Calculated properties

crystal, space group, system, functional, remark, result
clean In₀.₅Ga₀.₅As(110) surface, -, "surface As atom (bonded to 2 Ga and In, and to Hf of the adsorbate; 0.5 Å below the adsorbate-free surface's top heavy atom) beside intact adsorbed HfCl4, coverage 0.69 per nm²", r2SCAN ΔSCF on r2SCAN+rVV10 geometries, "its lab check passed, but had no case like this; the alloy is an ordered stand-in", ΔBE(As 3d5/2) vs. the substrate peak 0.24 eV; initial-state part of BE(As 3d5/2) − BE(substrate As 3d5/2) 0.08 eV; final-state contribution to the As 3d5/2 core-level shift relative to the substrate peak 0.16 eV
HfZrO₄ (HZO), Pc, "Al_{Hf}-N_{O} associate, polar orthorhombic phase, Hf and Zr in alternate (001) planes, charge +1, spin 1/2, on the O site with 2 Hf and 1 Zr at a mean 2.11 Å, about C1 symmetry, nucleus: Zr with 7 O at 2.04 to 2.30 Å, 3.08 Å from the atom with the most spin", PBEsol on HSE06 geometries, the isotropic part lacks core polarization, Zr-91 spin-dipolar hyperfine constant A_dip (A∥ = A_iso + 2A_dip) -3.09 MHz
"bare, unpassivated (1̄11) surface of the monoclinic polymorph of HfO₂", -, "F atom (in F3S; bonded to S, and to Hf of the surface; F-S 1.82 Å, F-surface Hf 2.25 Å) of reacted SF4 (split into F3S (on Hf and O) and F (on Hf)), coverage 0.76 per nm²", r2SCAN ΔSCF on r2SCAN+rVV10 geometries, "its lab check passed, but had no case like this; other products may be lower", "F 1s core-level binding energy (CLBE, from the surface's pre-adsorption vacuum level, aligned to one measured peak) 691.14 eV"
β-Si3N4, P63/m, "Ge on Si's site next to P on Si's site, net spin 1 μB at charge 0 and 0 μB at charge -1, in a metastable form at charge 0", DD-r2SCAN, one charge is never the lowest (negative U); it has rearranged away from the named sites; such values missed their lab check, vertical emission energy for radiative electron capture at charge state 0 0.23 eV; vertical photoionisation energy for electron release from charge state -1 5.47 eV; vertical photoluminescence energy for hole capture at charge -1 1.48 eV; optical ionization energy (vertical) for hole detrapping from charge 0 6.72 eV
MgO (magnesia), Fm3̄m, "Ga_{Mg}-Ga_{Mg} associate, charge 0", r2SCAN, "such values missed their lab check, which had only other elements", "initial-state Mg 2p core-level shift (CLS) in binding energy vs. pristine bulk, mean over 3 atoms 3.9 Å from the defect centre 0.02 eV; initial-state Mg 2p core-level binding energy shift relative to the pristine crystal for an atom 4.4 Å from the defect center 0.02 eV; initial-state Mg 2p core-level shift (CLS) in binding energy vs. pristine bulk, mean over 2 atoms 4.5 Å from the defect centre -0.33 eV"
the aqueous cleavage of the Hf-O bond of Hf(OH)3-OAl(OH)2(H2O) (a cluster model of doped or mixed HfO2) by H3PO4, -, "3 further explicit waters, etchant at 1 mol/L, a path on which the metal first binds the new group", ωB97M-V/SMD//B3LYP-D4, "this method missed its lab check; includes the metal's uptake of water; the metal may hold too few waters; forms with a further bridge, which can be much lower, were left out", "electronic energy of the pre-reaction complex with respect to the separated reactants -163.5 kJ/mol; ΔE‡_el (separated reactants → TS1, Hf-O bond formation) -158.7 kJ/mol; electronic energy, with respect to the isolated reactants, of the intermediate with the bond unbroken and a new group other than H2O bound to the metal centre -205.6 kJ/mol; electronic energy of TS2 (Hf-O bond cleavage) relative to the separated reactants -164.1 kJ/mol; electronic energy change from the isolated reactants to the product complex -192.8 kJ/mol"
amorphous SrTiO3, -, "reaction Sr-O + NH3 → Sr-NH2 + H-O of one molecule with one Sr-O bond, at one 2.5 Å bond picked as typical, with the attacked Sr bonded to 8 O, and the leaving O to 1 Ti and 4 Sr at angles of 87°, 95°, 104° and 105° to the bond", rev-vdW-DF2 on r2SCAN+rVV10 geometries, "barely checked against measurements; a learned potential made the glass; other bonds change too; probably about 0.2 eV too low, to judge by coupled cluster on molecules; the search is unsure in glasses with a metal; the attacked bond doesn't fully break", energy of the transition state with respect to the separated reactants (free molecule and glass) 1.87 eV
near-interfacial nitrogen vacancy in the HfO₂/GaN(0001) system, -, "1.5 Å into the GaN from interface 1, the Ga face, (0001), of GaN against HfO2", HSE06, one site in one model; one charge is only metastable; the defect moves or rebonds away from this site; includes a wider rearrangement of the stack; this method missed its lab check, "ε(+1/0) − E_VBM, GaN 4.71 eV; ε(+1/-1) − E_VBM, GaN 3.67 eV"
SiO₂ layer on the 4H-SiC(112̄0) surface, -, O atom (bonded to 1 C at 1.42 Å and 1 Si at 1.68 Å with an angle of 116°; 1.4 Å from the defect's centre; 0.4 Å into the amorphous SiO2 from the interface) at a Si vacancy (charge +1; spin moment 1 μB; 0.7 Å into the 4H-SiC from the interface) in a stack, r2SCAN ΔSCF on HSE06 geometries, atoms' shifts narrowly missed their lab check; one small model of the interface; the mean of any spin-split line; includes a wider rearrangement of the stack; atoms move off their sites, O 1s binding energy shift relative to the average inside the defect-free amorphous SiO₂ 0.33 eV
alpha-cristobalite SiO₂ (101) surface carrying 4.9 × 10¹⁴ single silanols/cm², -, "band of the O-H stretch of hydrogen-bonded OH bonded to Si (one mode per cell) at the reacting site after the step B-O-H* + HfCl4 → B-O-HfCl3* + HCl (earlier: BCl3 binds at O-H and loses Cl as HCl, then H2O replaces the grafted group's Cl with OH, releasing HCl (twice)), 1.6 nm² cell", r2SCAN+rVV10, not checked against measurements; the product may have lower forms, infrared intensity per cell for polarization perpendicular to the surface 210 km/mol
amorphous In-Zn oxide (In:Zn = 1:5), -, "Zn atom (bonded to 4 O at 1.91 to 2.04 Å) (the higher in coupling of 2 such), defect-free, quenched sample 4", r2SCAN with semicore states, such values missed their lab check; a learned potential made the glass, ⁶⁷Zn quadrupole coupling C_Q (eQV_zz/h) 24.7 MHz
isolated Al adatom at a close-packed step edge of Ir(100), -, -, transition-state theory on PBEsol with r2SCAN+rVV10's prefactor, "the same calculation in r2SCAN+rVV10 missed its lab check on barriers; the prefactor is assumed, and may be tenfold off", per-path rate constant for interlayer exchange down the step at 25 °C 1.2e-17 s⁻¹; per-path rate constant for interlayer exchange down the step at 100 °C 1.2e-11 s⁻¹; per-path rate constant for interlayer exchange down the step at 250 °C 8e-05 s⁻¹; per-path rate constant for interlayer exchange down the step at 400 °C 0.49 s⁻¹
missing oxygen atom with 2 added hydrogen atoms near the interface of o-Hf₀.₅Zr₀.₅O₂(100) on a-SiO₂, -, 0.6 Å into the amorphous SiO2 from interface 1, HSE06, one site in one model; not checked against measurements, "Eb relative to 2 free H atoms (positive if bound), at fixed charge q = +1 5.10 eV; Eb relative to 2 free H atoms (positive if bound), at fixed charge q = 0 4.76 eV; binding energy (positive if bound) relative to 2 free H atoms (Fermi level at the CBM of orthorhombic Hf0.5Zr0.5O2) 4.76 eV"
intermediate of the gas-phase ligand exchange Ru(MeCp)2 + AlCl3 → Ru(MeCp)Cl + Al(MeCp)Cl2, -, "singlet, with both the old and the new bonds", ωB97X-D3(BJ), -, r(Al–C) for the bond made in the reaction 2.05 Å; Mayer bond order of the Al–C bond formed in the reaction 0.89
H penetration into Ru(101̄1), -, "1.5 H atoms/nm², from its most stable site on the surface to that up to 2.15 Å deep", rev-vdW-DF2, this method missed its lab check, overall barrier height excluding zero-point energy 1.58 eV; ΔE_ZPE (transition state minus initial state) 0.05 eV; ν0(300 °C) 8e+12 s⁻¹
HF-induced Si–Si bond breaking in the water-solvated silicon model cluster Si(OH)₃-Si(OH)₃, -, "3 further explicit waters, etchant at 1 mol/L, associative path", PBE0-D3(BJ)/SMD//B3LYP-D4, this method missed its lab check; the change with temperature is unreliable, lg(k/s⁻¹) per bond from Eyring theory at 80 °C and c(etchant) = 1 mol/L -1.2
Ti on Ga's site near the interface of amorphous Al2O3 on amorphous InGa3Zn2O8, -, "0.4 Å into the amorphous InGa3Zn2O8 from interface 1, at a site bonded to 4 O", HISS, one site in one model; one charge is only metastable; the glass itself may hold the carrier, defect level (+1/0) above EV of a-InGa₃Zn₂O₈ 3.82 eV
"Ti_2 on W(110)-(2×1)-O (0.5 ML, threefold hollow sites)", -, "lowest form found, including any reaction with the surface", r2SCAN+rVV10, "this method missed its lab check; it reacts with the surface, and a lower structure may well be missing", "cluster binding energy per atom vs. separated adatoms on the surface (positive = bound) 0.78 eV; E_f/atom, referenced to the bulk metal -0.99 eV; energy released per atom on forming the adsorbed cluster from free gas-phase atoms (positive if exothermic) 5.86 eV"
the reaction Ni(tmeda)(C2H5)Cl* → Ni(tmeda)Cl* + C2H5* on Ni(111), -, tmeda: tetramethylethylenediamine, r2SCAN+rVV10//rev-vdW-DF2, this method puts whole depositions too far uphill, "surface reaction energy ΔE, each adsorbate in its own cell -0.85 eV"
amorphous Ga2O3, -, "Ga atom (bonded to 4 O; to 5 O without the defect; 3.56 Å from the defect) at interstitial H (charge -1; as a hydroxyl; nearest metals Ga at 2.4 Å, Ga at 2.4 Å, Ga at 2.9 Å, Ga at 3.3 Å and Ga at 3.4 Å)", r2SCAN, "not checked against measurements; a learned potential made the glass; metals trap two of the electrons; includes a lasting rearrangement of the glass; without the cell's charged background, about 0.2 eV higher per unit of positive charge; with the core hole its sign may differ", Ga 1s XPS binding energy shift (initial-state approximation) referenced to the mean of all Ga sites in the defect-free film 0.65 eV; defect-induced initial-state shift in the Ga 1s binding energy of the same atom 0.28 eV
gaseous AsI, -, name: arsenic monoiodide, binary-encounter-Bethe (BEB) theory on G0W0 levels//ωB97X-D3(BJ), this method missed its lab check, peak total electron-impact ionisation cross-section 10.1 Å²
gas-phase ligand-exchange reaction B(CH₂CH₃)(CH₃)₂ + Zn(C₂H₅)₂ → B(CH₂CH₃)₂(CH₃) + Zn(C₂H₅)(CH₃), -, -, transition-state theory with Eckart tunneling on PW6B95-D3(BJ)//ωB97X-D3(BJ), not checked against measurements, "log10 k at 100 °C (high-pressure limit, k in cm³ molecule⁻¹ s⁻¹) -19.0; log10 k at 200 °C (high-pressure limit, k in cm³ molecule⁻¹ s⁻¹) -18.5; log10 k at 300 °C (high-pressure limit, k in cm³ molecule⁻¹ s⁻¹) -18.1; log10 k at 400 °C (high-pressure limit, k in cm³ molecule⁻¹ s⁻¹) -17.8"
"initially bare Au(111), after adsorbing 20.6 Cl per nm²", -, "reaction HCl(g) → Cl(surface) + 1/2 H2(g), 0.87 nm² cell", RPBE//r2SCAN+rVV10, "r2SCAN+rVV10 missed its lab check; a lower structure may exist; a rebuilt layer, which a real surface needn't reach", mean ΔE_rxn from zero up to this coverage 0.65 eV
interstitial O near the interface of amorphous Al2O3 on amorphous InGaZn4O7, -, "6.7 Å into the amorphous InGaZn4O7 from interface 1, bonded to 2 O at charge +2, bonded to 1 Ga + 1 In + 2 Zn at charge -2", HSE06, one site in one model; the glass itself may hold the carrier; this method missed its lab check, defect level (0/-2) above EV of a-Al₂O₃ 1.20 eV; (0/-2) charge transition level below the CBM of amorphous Al₂O₃ 4.23 eV
the reaction RhCl(CO)2* → Rh(CO)2* + Cl* on Si-terminated MnP-type RhSi(011) (axes b < a < c) precovered with 12.6 H per nm², -, 1.58 nm² cell, harmonic transition-state theory on optB88-vdW//rev-vdW-DF2, "the same calculation in rev-vdW-DF2 missed its lab check on clean surfaces' barriers; the layer rearranges into a higher form than its reference, and a lower one may exist; may be too fast, as any rise to the separated fragments isn't counted", "log10 of the probability of reaction per impinging gas molecule at 300 °C, provided the layer does not block it 0.0"
short-circuited TiN(111)/Hf₀.₅Zr₀.₅O₂(001)/TiN(111) capacitor with a polar Pca2_1 film and Ti-terminated electrodes, -, "8 cation planes thick, ordered alloy, rock-salt TiN strained to fit the film, abrupt single-domain model, polarization counted from cubic fluorite, with V in place of all the outermost cations and 1/2 O added for each outermost cation at its top interface, polarized away from the top interface", r2SCAN+rVV10, not checked against measurements; some inner layers became distorted; sensitive to spin; the reference film became distorted at an interface, electron barrier shift ΔΦe at the upper interface (nonstoichiometric minus stoichiometric) 1.27 eV
a-In-Ga-O (cation ratio In:Ga = 3:1), -, "In atom (bonded to 5 O; to 6 O without the defect; 2.43 Å from the defect) at interstitial H (charge -1; as a hydroxyl; nearest metals Ga at 2.3 Å, In at 2.4 Å, Ga at 2.6 Å, In at 2.6 Å and In at 3.4 Å)", r2SCAN, "such values missed their lab check, which had only other elements; a learned potential made the glass; it may ionize in a larger cell; metals trap two of the electrons, and in HSE06 such forms are almost never as stable as charge +1", ¹¹⁵In C_Q 313 MHz; quadrupolar asymmetry parameter ηQ 0.13
TiSi₂ (titanium disilicide), Cmcm, "vacancy-mediated migration of Ag, on Ti's site, paired with a vacancy of Ti, axes a < c < b", optB86b-vdW on r2SCAN geometries, the same calculation in r2SCAN missed its lab check; an upper bound, diffusion activation energy at constant vacancy concentration 3.84 eV
MgAl₂O₄ (magnesium aluminum oxide), Fd3̄m, "spinel structure, in tension along [100], other stresses relaxed", r2SCAN, -, length of the most stretched Al–O bond at 12.5% tensile strain 2.092 Å; length of the most stretched Al–O bond at 15% tensile strain 2.143 Å
a-In-Ga-O (cation ratio In:Ga = 1:2), -, "O atom (bonded to 1 In and 2 Ga; 2.66 Å from the defect) at an O vacancy (charge 0; the missing O was bonded to 3 Ga; nearest metals Ga at 1.5 Å, In at 2.2 Å, Ga at 2.8 Å, Ga at 2.9 Å and Ga at 3.4 Å)", HSE06 on r2SCAN geometries, such values missed their lab check; a learned potential made the glass, oxygen-17 quadrupolar coupling C_Q 5.06 MHz
amorphous oxide with a metal composition of In:Ga:Zn = 2:1:2, -, "In atom (neighbours O at 2.06, 2.11, 2.19, 2.26, 2.29 and 2.49 Å; nearest metal Ga at 2.86 Å; 5.68 Å from the defect) at an O vacancy holding one H (charge 0; as H on metal; the missing O was bonded to 2 In and 1 Zn; nearest metals Zn at 1.8 Å, In at 2.2 Å, In at 2.3 Å, Zn at 2.9 Å and Ga at 3.5 Å)", r2SCAN, a learned potential made the glass; it may ionize in a larger cell; this form is never the stable one in HSE06, atomic s spin population ρs in the PAW sphere 0.007 electrons; spin-up minus spin-down p occupancy of the atom's PAW sphere 0.004 electrons; l = 2 spin population in the atom's PAW augmentation sphere 0.002 electrons
MgZnSe₂, P4̄m2, "Ta_{Mg}, an ordered alloy", r2SCAN+rVV10 with HSE06 band edges, -, max. stable charge state q 3 e